Simulation summary

Within PBEsol, the (10-10) surface of BaMgAu2Zn2 [P-3m1] (11.7 Å film) is found to have a surface energy of 1.07 J m-2.

Within r2SCAN, a neutral Y vacancy in Mg2YSnN [P4/mmm] (30-atom cell) is found to have a mean outward NN displacement Δr around the defect of 0.162 Å and a largest host-atom relaxation distance of 0.167 Å.

Al-site Hg (3-fold site) in Al5RhLa [P4/mmm, #123] (sublattice concentration 1/20) was studied in PET-MAD-S 1.6 (machine-learned potential), where its ΔE_sub equals 0.69 eV.

Within PBEsol, Zr-site Nb in ZrHf2C2 [R-3m, #166] (sublattice concentration 1/7) is found to have a ΔE_sub of 0.34 eV.

an Al2CoRh(1 1 0) slab [Fm-3m, #225] (slab thickness = 8.2 Å) was studied in r2SCAN, where its D(E) averaged from about 0.2 eV below to about 0.2 eV above EF equals 0.556 states/eV per atom.

Within HSE06, Ca-site Sc in CaCsP [P4/nmm, #129] (sublattice concentration 1/8) is found to have a calculated largest gap near EF of 2.181 eV and a calculated energy gap between occupied and unoccupied states of 0.000 eV.

In3CuAg4 [P3m1, #156] was studied in HSE06, where its D(E) averaged from about 0.4 eV below to about 0.4 eV above EF equals 0.249 states/eV per atom.

Within TASK, a Mg2SrH6(10-11) slab [P-31m, #162] (slab thickness = 10.0 Å) is found to have a calculated Eg^dir of 5.089 eV.